First-principles data

optB88-vdW//r2SCAN+rVV10 predicts that the reaction O-H* + HfCpCl3 → O-HfCl3* + CpH (HfCpCl3 = trichloro(cyclopentadienyl)hafnium) at a full inhibitor layer of (dimethylamino)trimethylsilane (bound by SiMe3(NMe2) + H* → SiC3H9* + C2H7N; 2.5 per nm²) on a-HfO2 (6.7 OH/nm²) (supercell area of 1.19 nm²) (remark: not checked against measurements; one patch of a glass that a learned potential made) has a ΔE_TS (vs. separated reactants) of 0.80 eV, an activation barrier relative to the adsorbed state of 1.73 eV, a ΔE‡ shift of the TS level by the inhibitor (inhibited − uninhibited, best site on each) of 1.97 eV, a reaction energy to the adsorbed products, relative to the separated reactants of -0.45 eV and an overall reaction energy, separated reactants to separated products of -0.40 eV.
transition-state theory on r2SCAN+rVV10 predicts that the reaction Ge-O + H2O → Ge-OH + H-O of one molecule with one Ge-O bond in glassy GeO2 (representative scissile bond of 1.75 Å, attacked Ge center 4-fold coordinated by O, departing O 2-fold by Ge with a bond angle of 122°) (remark: not checked against measurements; a learned potential made the glass; other bonds change too; may be several orders of magnitude too high; includes the molecule's move from another atom, where it may react more easily; the attacked bond doesn't fully break; no tunnelling or back reaction) has a log10 rate coefficient (s⁻¹, molecule already at the bond, 25 °C) of -7.9.
DD-RSH-CAM gives Cr on Mo's site in 2H-MoSe2 (P63/mmc) (remark: less sure for a partly filled d or f shell; this method missed its lab check) a (0/−1) CTL above the VBM of 0.79 eV and a (0/−1) CTL below the CBM of 0.59 eV.
PBEsol on HSE06+D3(BJ) geometries predicts that the model's 25 O atoms bonded to four Hf in the amorphous HfO2 in a stack of a-HfO2/ML-MoS2 (remark: atoms' shifts narrowly missed their lab check; one small model of the interface) has a site-averaged O 1s XPS binding energy shift from the mean peak position inside the amorphous HfO2 (initial-state approximation) of 0.13 eV, a minimum initial-state O 1s core-level shift relative to the mean line inside the amorphous HfO2 of -0.24 eV and a maximum initial-state O 1s core-level shift relative to the mean line inside the amorphous HfO2 of 0.57 eV.
harmonic transition-state theory on optB88-vdW//rev-vdW-DF2 predicts that the reaction Ta(CH3O)5* → Ta(CH3O)4* + CH3O* on Al-terminated Al3Ta(110) precovered with 17.2 Al per nm² (1.86 nm² cell) (remark: the same calculation in rev-vdW-DF2 missed its lab check on clean surfaces' barriers; the barrier may be too high, as the path starts above the reactants' lowest state; may be too fast, as any rise to the separated fragments isn't counted) has a log10 of the rate constant of the forward reaction in s⁻¹ at 200 °C of 2.5, a log10 of the rate constant of the forward reaction in s⁻¹ at 300 °C of 4.0, a log10 of the rate constant of the forward reaction in s⁻¹ at 400 °C of 5.0 and a log10 of the reactive sticking coefficient at 300 °C of 0.0.
PBEsol gives HfO2:Ca (Pca2₁, 3.12% cation-site substitution, 1.56% of O sites vacant for charge balance) ((111) film, +3% biaxial strain, Hf31CaO63 SQS cell, homogeneous polarization switching via the tetragonal phase) (remark: the same calculation in r2SCAN+rVV10 missed its lab check; the tetragonal structure is no minimum here, so the path may pass by others; real films switch at far lower fields) an ideal coercive field from the steepest point of the switching energy profile, forward of 7.8 MV/cm and a backward intrinsic coercive field (maximum-slope estimate from the switching path) of 12.1 MV/cm.
r2SCAN ΔSCF predicts that an In atom (neighbours O at 2.06, 2.09, 2.17 and 2.20 Å; H at 1.94 and 1.97 Å; nearest metal Zn at 3.02 Å; 1.92 Å from the defect) at an O vacancy holding two H (charge 0; as two H on metals; the missing O was bonded to 4 In; nearest metals In at 1.9 Å, In at 2.2 Å, In at 2.4 Å, In at 2.4 Å and Ga at 3.4 Å) in a-In–Ga–Zn–O with cation ratio In:Ga:Zn = 3:1:2 (remark: not checked against measurements; a learned potential made the glass) has an E_B(In 3d) − ⟨E_B(In 3d, defect-free film)⟩ of -0.08 eV.
harmonic transition-state theory on rev-vdW-DF2 predicts that the reaction RuO(CH2CHCHCH2)* → RuO* + CH2CHCHCH2* on Ru(0001) (remark: this method missed its lab check on barriers) has a log10 of the rate constant of the forward reaction in s⁻¹ at 200 °C of 6.6, a log10 of the rate constant of the forward reaction in s⁻¹ at 300 °C of 7.8, a log10 of the rate constant of the forward reaction in s⁻¹ at 400 °C of 8.6 and a common logarithm of the rate constant of the back reaction in s⁻¹ per site, at 300 °C and unit coverages of 7.7.
r2SCAN with a full core hole predicts that an O atom (neighbours Ga at 2.03 Å (which has 6 O), In at 2.12 Å (5 O), In at 2.18 Å (6 O), In at 2.50 Å (6 O)) in non-crystalline InGaZnO4 (non-defective cell, melt-quench realization 4, spectrum broadened by 1 eV, photon energies calibrated using the experimental ZnO peak) (remark: not checked against measurements; a learned potential made the glass) has a σ_peak (O K-edge absorption, 1st of 2 peaks) of 0.91 Mb and an O K-edge XANES peak height (absolute cross section, 2nd of 2 peaks) of 0.75 Mb.
optB88-vdW//r2SCAN+rVV10 gives the reaction OH* + Hacac → acac* + H2O (Hacac = acetylacetone (enol)) on methylated amorphous SiO2 with 2.8 Si-CH3/nm² and 1.4 OH/nm² (model of SiOCH) (supercell area of 1.45 nm²) (remark: r2SCAN+rVV10 missed its lab check on barriers; a higher saddle may lie on the way; a lower path may exist; one patch of a glass that a learned potential made; the slab may have a lower form) an activation barrier relative to the adsorbed state of 1.38 eV and a ΔE_TS (vs. separated reactants) of 0.37 eV.
HSE06 gives P on Cd's site in wurtzite CdSe (P63mc) a distance between P and its nearest neighbor Se in the +3 charge state of 2.24 Å, a phosphorus displacement from the lattice site in the +3 charge state of 0.01 Å, a distance between P and its nearest neighbor Se in the +1 charge state of 2.31 Å and a phosphorus displacement from the lattice site in the +1 charge state of 1.61 Å.
RPBE gives S substituting for Co at the coincidence interface of Si-terminated CoSi2(111) with Ta-terminated WC-type TaN(0001) (0.86 nm² of interface per solute atom, surface cell ratio 7:12, relative rotation 10.9°, residual TaN strain -2.2% / -2.2%) (remark: not checked against measurements; an idealized interface, with no sites tried inside the TaN) a ΔE_seg for the lowest-energy segregation site, bulk CoSi2 substitutional reference (negative = attractive) of -0.24 eV.
transition-state theory on r2SCAN+rVV10 (no better than guessing on published processes) gives the initial uptake of HfCl4 after the inhibitor acetic acid (100 Pa; a full layer wherever it stays) on amorphous MoO3 surface (4.1 OH nm⁻²) representing the native oxide on Mo relative to the amorphous SiO2 surface (4.1 OH nm⁻²) (precursor pressure of 10 Pa) (remark: this method missed its lab check on sticking probabilities; first steps on ideal surfaces, not a film's selectivity; one patch of a glass that a learned potential made; the limits are for a further step that takes 1 s or no time; the slab has a lower form; this approach missed its lab check on selectivity; uptake on SiO2 may be too low; uptake on oxidised Mo is rough) a lower limit of log10 of the uptake rate on oxidised Mo over that on SiO2 at 150 °C of -2.8, a lower limit of log10 of the uptake rate on oxidised Mo over that on SiO2 at 250 °C of -2.8, an upper limit of log10 of the uptake rate on oxidized Mo over that on SiO2 at 150 °C of 2.5 and an upper limit of log10 of the uptake rate on oxidized Mo over that on SiO2 at 250 °C of 2.7.
harmonic transition-state theory on optB88-vdW//rev-vdW-DF2 predicts that the reaction CH3I* → CH3* + I* on Si-terminated tetragonal WSi2(112) (remark: the same calculation in rev-vdW-DF2 missed its lab check on barriers) has a log10 of the rate constant of the forward reaction in s⁻¹ at 200 °C of 8.2, a log10 of the rate constant of the forward reaction in s⁻¹ at 300 °C of 8.9, a log10 of the rate constant of the forward reaction in s⁻¹ at 400 °C of 9.3, a common logarithm of the rate constant of the back reaction in s⁻¹ per site, at 300 °C and unit coverages of -9.8 and a log10 of the reactive sticking coefficient at 300 °C of -1.5.
B2GP-PLYP-D3(BJ)//ωB97X-D3(BJ) predicts that gaseous CrOBr3 (name: tribromooxochromium) (remark: not checked against measurements; the double hybrid and the other functionals disagree; spin-contaminated) has a vertical ionization energy of 6.82 eV.
DD-PBE0 on HSE06 geometries predicts that the Ta_i defect in beta-silicon nitride (charge -2, spin 1/2, about C1 symmetry, nucleus: Si with 4 N at 1.78 to 1.83 Å, 2.58 Å from the atom with the most spin) (remark: a lower, rearranged state exists) has a site spin magnetisation (Voronoi-cell integration) of 0.002 electrons.
r2SCAN on HSE06 geometries gives B on C's site next to interstitial O in 4H-SiC (P63mc) (4H polytype, charge 0, spin 1/2, on the hexagonal site of C, about Cs symmetry, nucleus: Si with 3 C at 1.87 to 1.89 Å and 1 B at 1.89 Å, 1.89 Å from the atom with the most spin, mean of 2 alike) (remark: this charge is never the stable one) a site spin magnetisation (Voronoi-cell integration) of 0.010 electrons.
HSE06 on r2SCAN geometries predicts that an O atom (neighbours Ga at 1.97 Å (which has 3 O), Ga at 1.98 Å (6 O), In at 2.08 Å (5 O), Ga at 2.28 Å (5 O); 2.54 Å from the defect) at an O vacancy holding two H (charge 0; as two H on metals; the missing O was bonded to 1 In and 2 Ga; nearest metals Ga at 1.9 Å, Ga at 2.0 Å, In at 2.2 Å, In at 3.5 Å and Ga at 3.7 Å) in amorphous In-Ga oxide (In:Ga = 1:1) (remark: such values missed their lab check; a learned potential made the glass) has a nuclear quadrupole coupling constant C_Q of ¹⁷O of 4.14 MHz and a quadrupole asymmetry parameter η of 0.72.
LAK on r2SCAN geometries gives a metal with a share of the trapped electrons at an O vacancy holding one H (charge -1; with two electrons trapped on metals) in a-In–Ga–Zn–O with cation ratio In:Ga:Zn = 2:3:1 (remark: such values missed their lab check; a learned potential made the glass; most sites may ionize in a larger cell; most sites are probably less stable than at charge +1) a mean absolute ⁷¹Ga quadrupolar coupling constant C_Q over 5 sites where that atom is Ga of 23.8 MHz, a smallest magnitude of the ⁷¹Ga quadrupole coupling constant C_Q over 5 sites where the metal is Ga of 17.2 MHz, an absolute ⁷¹Ga C_Q (highest of 5 sites where that metal is Ga) of 30.0 MHz and a SD (1σ) of absolute ⁷¹Ga C_Q values (5 Ga sites) of 5.3 MHz.
binary-encounter-Bethe (BEB) theory on Hartree-Fock orbitals with an ωB97M-V threshold gives gaseous AlCpH2 (name: (cyclopentadienyl)dihydridoaluminium) (remark: not checked against measurements) an electron-impact total ionization cross section (TICS) at 70 eV of 14.3 Å², an electron-impact total ionization cross section (TICS) at 100 eV of 13.7 Å², an electron-impact total ionization cross section (TICS) at 200 eV of 10.6 Å², an electron-impact total ionization cross section (TICS) at 500 eV of 6.08 Å² and an electron-impact total ionization cross section (TICS) at 1000 eV of 3.66 Å².
r2SCAN+rVV10 predicts that Ru cluster with 6 atoms on Ti(0001) (lowest-energy isomer identified, without surface reaction) (remark: this method missed its lab check; the slab's magnetism may be an artefact) has a binding energy per atom relative to isolated adatoms (positive = bound) of 0.22 eV, a formation energy per atom relative to the bulk metal of -0.01 eV, an energy released per atom on forming the adsorbed cluster from free gas-phase atoms (positive if exothermic) of 6.68 eV, a splitting energy into 4-atom + 2-atom adsorbed clusters of 0.42 eV and a splitting energy into 3-atom + 3-atom adsorbed clusters of 0.49 eV.
B3LYP-D4/C-PCM predicts that aqueous-phase Si–O bond rupture by HF2⁻ in a strained SiO2 model (SiF2-O unit of the SiF2O(SiH2O)2 ring) (3 added explicit waters, c(etchant) = 1 mol/L, along the associative path) (remark: this method missed its lab check) has a Gibbs free energy increase at 25 °C between the two points that define the ωB97M-V barrier of 31.3 kJ/mol.
ωB97M-V//ωB97X-D3(BJ) predicts that the gas-phase dissociation BHEt⁺ → BH⁺ + C2H5 (remark: not checked against measurements) has an energy change on dissociation at 0 K of 6.42 eV.
r2SCAN-D4//ωB97X-D3(BJ) predicts that the gas-phase dissociative electron attachment e⁻ + HfCl3(NEt2) → HfCl3 + NEt2⁻ (remark: not checked against measurements) has a thermochemical onset at 0 K of 3.42 eV.